Simulation summary

Crystal; Space group; Case; experiment; Method; Remark; Result
NbSi; Cmmm; -; -; optB88-vdW; doubtful: it includes the strain energy of another functional's geometry; formation energy -0.21 eV per atom
Cs2PbZn2S4; C2/m; +1.6% biaxial strain in the (001) plane; -; PBEsol; -; "hole mass (harmonic mean over directions) 1.161 m_e; median energy of the optical transitions 4.989 eV; energy relative to the unstrained cell 2.477 meV/atom; mean in-plane stress, positive in tension 0.987 GPa"
C1 La1 Os2 Zn2; P4/mmm, #123; -; -; vdW-DF-cx; -; "elastic constant C33 271.9 GPa; elastic constant C44 80.19 GPa; Poisson's ratio (Hill average) 0.265; longitudinal speed of sound in a polycrystal 5.243 km/s; transverse speed of sound in a polycrystal 2.965 km/s; elastic Debye temperature 392.3 K"
HfVO4; C2/m; +1.6% biaxial strain in the (001) plane; -; mBEEF; -; largest spin moment on one atom 1.077 μB
Na2MgH4; I4/mmm; -; -; MACE-MPA-0 (machine-learned potential); -; lowest optical phonon at the zone centre (negative if imaginary) 91.71 cm⁻¹
Lu2 S1 Se2; C2, #5; -; -; PBEsol+D3(BJ); doubtful: it includes the strain energy of another functional's geometry; energy relative to the Immm order 2.994 meV/atom
Cd2 Cl1 Sb1; R3m, #160; -; -; TPSS; doubtful: it includes the strain energy of another functional's geometry; formation energy -0.26 eV per atom
I1 K1 Ni1 O6; P312, #149; +2.4% [0001] uniaxial strain; -; r²SCAN; doubtful: two programs disagree under PBEsol; mean electron effective mass 4.18 electron masses
Fe1 Mg2 O6 Ru1; R3, #146; R3 ordering, 54% unlike pairs; -; r²SCAN; doubtful; largest spin moment on one atom 4.125 μB
Al1 Nb1 Zn2; P4/mmm, #123; -; -; PBEsol; -; "elastic constant C13 86.92 GPa; elastic constant C33 236.5 GPa; elastic constant C44 103.9 GPa; Poisson's ratio (Hill average) 0.230; longitudinal speed of sound in a polycrystal 6.085 km/s; transverse speed of sound in a polycrystal 3.602 km/s"
Lu2 S3; Pnma, #62; +1% [001] uniaxial strain; unstrained Lu2 S3 (corundum, R-3c): density 6.25 g/cm³ (X-ray density, X-ray diffraction); r²SCAN; -; "lattice constant a 10.37 Å; lattice constant b 3.765 Å; lattice constant c 10.49 Å; density 7.235 g/cm³; mean distance to the nearest neighbour 2.715 Å; shortest distance from S to its first shell of neighbours 2.689 Å"
Ag1 Li1 P2 Sr2; Pmm2, #25; -; -; r²SCAN; doubtful: the gap is so narrow that the bands may be inverted; hole mass (harmonic mean over directions) 0.435 m_e
C6 Nb2 Si3 W1; P3m1, #156; shear strain of +6.75% between the [11-20] and [0001] directions; -; PBEsol; -; calculated band gap 0.00 eV
Sc1 Si4 Ti1 Zr4; P4/m, #83; -; -; HSE06; -; "elastic constant C33 227.0 GPa; elastic constant C44 124.9 GPa; Poisson's ratio (Hill average) 0.268; longitudinal speed of sound in a polycrystal 6.801 km/s; transverse speed of sound in a polycrystal 3.829 km/s; elastic Debye temperature 482.9 K"
Ga2 S1 Se1; P21/m, #11; -; -; rev-vdW-DF2; -; calculated band gap 0.96 eV
Ca1 Cd1 Nb4 O12; C2/m, #12; -1.5% axial strain along [010] at fixed cross-section; -; PBEsol; -; mean electron effective mass 1.40 electron masses
Ni4 Pd1; C2/m, #12; -; -; EAM (force field); -; lowest optical phonon at the zone centre (negative if imaginary) 121.2 cm⁻¹
As1 F6 Li1 Rb2; Fm-3m, #225; -1.2% [001] uniaxial strain; -; TASK; -; calculated band gap 5.80 eV
B2 C1 Ni2 Y1; I4/mmm, #139; shear strain of +1.5% between the [001] and [100] directions; -; LDA; -; "density of states within about 0.2 eV of the Fermi level 0.455 states/eV per atom; energy relative to the unstrained cell 0.486 meV/atom; shear stress 1.007 GPa"
Hf1 O8 Zr3; P-4m2, #115; -; -; PBEsol; -; mean electron effective mass 0.81 electron masses
Au1 Bi4 Pd2; R-3m, #166; -; -; MACE-MPA-0 (machine-learned potential); -; formation energy -0.24 eV per atom
Al2 Co1 Fe4; R-3m, #166; -; -; LDA; -; calculated band gap 0.00 eV
Co3 Ge2 Si2 Zr1; Pm, #6; -; -; PBEsol; -; bulk modulus 161 GPa
Al1 As1 In3 P3; Cm, #8; (010)-plane biaxial strain: +2.4%; -; PBEsol; -; calculated smallest direct gap 0.504 eV